Nb₃Si in I4̄, No. 82, (001) biaxial strain, ε = -0.75%; SevenNet-0 (machine-learned potential); energy relative to the unstrained cell: 1.262 meV/atom; mean in-plane stress, positive in tension: -1.587 GPa
trigonal Te in P3₁21, No. 152, ε_[112̄0] = +1%, uniaxial; PBE+D3; energy relative to the unstrained cell: 0.297 meV/atom; uniaxial stress, positive in tension: 0.277 GPa
cubic WO₃, (001) biaxial strain, ε = +2%; AM05; energy relative to the unstrained cell: 21.59 meV/atom; mean in-plane stress, positive in tension: 12.30 GPa
Cd₂TeSe in P4̄m2, No. 115, -3.6% biaxial strain in (110), no Poisson relaxation; Stillinger-Weber (force field); energy relative to the unstrained cell: 28.54 meV/atom; mean in-plane stress, positive in tension: -4.410 GPa
cubic Pt₃Al, (001) biaxial strain, ε = -0.8%; PET-OMat-S (machine-learned potential); energy relative to the unstrained cell: 1.565 meV/atom; mean in-plane stress, positive in tension: -2.155 GPa
WMo₃S₈, two-dimensional (2D) nanosheet, uniaxial strain εxx = +4.5%, x ∥ shortest lattice vector; PET-MAD-S 1.6 (machine-learned potential); energy relative to the unstrained cell: 22.03 meV/atom; uniaxial stress, positive in tension: 5.158 N/m
SiGe in P2₁/m, No. 11, (001) biaxial strain, ε = +1%; Tersoff (force field); energy relative to the unstrained cell: 2.475 meV/atom; mean in-plane stress, positive in tension: 1.835 GPa
HfZrN₂ in P4/mmm, No. 123, (100) biaxial strain, ε = +3%; PET-OMAD-S (machine-learned potential); energy relative to the unstrained cell: 28.79 meV/atom; mean in-plane stress, positive in tension: 12.88 GPa
3C-SiC in F-43m, -1.2% uniaxial strain along [001]; GFN1-xTB (tight binding); energy relative to the unstrained cell: 1.237 meV/atom; uniaxial stress, positive in tension: -2.911 GPa
LuInGa2O6 in P-3m1, -3% biaxial strain in the (0001) plane; PBE+D3; energy relative to the unstrained cell: 19.28 meV/atom; mean in-plane stress, positive in tension: -9.067 GPa
TiCoSi in P6̄2m, No. 189, ε_[0001] = +0.75%, uniaxial; PET-OMat-S (machine-learned potential); energy relative to the unstrained cell: 0.375 meV/atom; uniaxial stress, positive in tension: 1.236 GPa
PbSn₄S₅ in I4/mmm, No. 139, ε_[110] = -1%, uniaxial; LDA; energy relative to the unstrained cell: 1.249 meV/atom; uniaxial stress, positive in tension: -1.740 GPa
MnZn₂Te₃ in Cm, No. 8, ε_[100] = +1.6%, uniaxial; PET-OMat-S (machine-learned potential); energy relative to the unstrained cell: 1.073 meV/atom; uniaxial stress, positive in tension: 0.715 GPa
In2Ga3AlN6 in Cm, +1.5% biaxial strain in the (100) plane, other dimensions held; MACE-MPA-0 (machine-learned potential); energy relative to the unstrained cell: 6.078 meV/atom; mean in-plane stress, positive in tension: 4.802 GPa
In₂GeSiO₇ in Cm, No. 8, (001) biaxial strain, ε = -1.5%; MACE-MPA-0 (machine-learned potential); energy relative to the unstrained cell: 2.904 meV/atom; mean in-plane stress, positive in tension: -2.372 GPa
Co₂InSb in C2/m, No. 12, (100) biaxial strain, ε = -3%; PET-OMAD-S (machine-learned potential); energy relative to the unstrained cell: 21.65 meV/atom; mean in-plane stress, positive in tension: -7.182 GPa
Ba₂BiTaO₆ in I4/m, No. 87, ε_[001] = +2.4%, uniaxial; r2SCAN; energy relative to the unstrained cell: 5.896 meV/atom; uniaxial stress, positive in tension: 4.830 GPa
Ga₂Al₃As₃Sb₂ in R3m, No. 160, (112̄0) biaxial strain, ε = +3%; PBEsol; energy relative to the unstrained cell: 16.59 meV/atom; mean in-plane stress, positive in tension: 3.510 GPa
α-LiAlO₂, (0001) biaxial strain, ε = -1.2%; PET-MAD-S 1.6 (machine-learned potential); energy relative to the unstrained cell: 3.718 meV/atom; mean in-plane stress, positive in tension: -6.395 GPa
WMoN2 in P3m1, -1.5% biaxial strain in the (0001) plane; PET-MAD-S 1.6 (machine-learned potential); energy relative to the unstrained cell: 2.943 meV/atom; mean in-plane stress, positive in tension: -2.717 GPa
MgZnO₂ in P4/mmm, No. 123, (001) biaxial strain, ε = +0.75%; LDA; energy relative to the unstrained cell: 1.015 meV/atom; mean in-plane stress, positive in tension: 2.225 GPa
Cd₃ZnS₄ in P4̄3m, No. 215, (001) biaxial strain, ε = -1%; PET-OMat-S (machine-learned potential); energy relative to the unstrained cell: 0.912 meV/atom; mean in-plane stress, positive in tension: -0.601 GPa
In₃GaTe₄, two-dimensional (2D) nanosheet, biaxial in-plane strain ε = +3%; PBE (remark: doubtful); energy relative to the unstrained cell: 10.57 meV/atom
In2CTe in R3m, +0.5% biaxial strain in the (0001) plane; PET-MAD-S 1.6 (machine-learned potential); energy relative to the unstrained cell: 0.472 meV/atom; mean in-plane stress, positive in tension: 0.619 GPa
Sb₄Se₃SI₄ in Pm, No. 6, ε_[100] = -1%, uniaxial; r2SCAN (remark: doubtful: it includes the strain energy of another functional's geometry); energy relative to the unstrained cell: 2.559 meV/atom
CuO in P6₃/mmc, No. 194, (0001) biaxial strain, ε = +1%; PBE+D3(BJ); energy relative to the unstrained cell: 3.570 meV/atom; mean in-plane stress, positive in tension: 4.302 GPa
WSeS in P-3m1, +1.2% uniaxial strain along [1-100]; PET-OMat-S+D3(BJ) (machine-learned potential); energy relative to the unstrained cell: 1.622 meV/atom; uniaxial stress, positive in tension: 2.310 GPa
cubic Rb₂PtI₆, (001) biaxial strain, ε = -1.5%; r2SCAN; energy relative to the unstrained cell: 1.099 meV/atom; mean in-plane stress, positive in tension: -0.294 GPa
KNbO3 in Pm-3m, -1.5% biaxial strain in the (110) plane; SevenNet-0+D3(BJ) (machine-learned potential); energy relative to the unstrained cell: 6.448 meV/atom; mean in-plane stress, positive in tension: -5.381 GPa
SiGe₇ in P4̄3m, No. 215, (110) biaxial strain, ε = -1%; Tersoff (force field); energy relative to the unstrained cell: 2.576 meV/atom; mean in-plane stress, positive in tension: -1.883 GPa
hexagonal-diamond Ge in P63/mmc, -1.5% uniaxial strain along [11-20]; PBEsol; energy relative to the unstrained cell: 2.225 meV/atom; uniaxial stress, positive in tension: -1.953 GPa
Mn₂AuZn in P4/mmm, No. 123, ε_[110] = +2.25%, uniaxial; SevenNet-0 (machine-learned potential) (remark: not the ground state); energy relative to the unstrained cell: 2.047 meV/atom; uniaxial stress, positive in tension: 1.899 GPa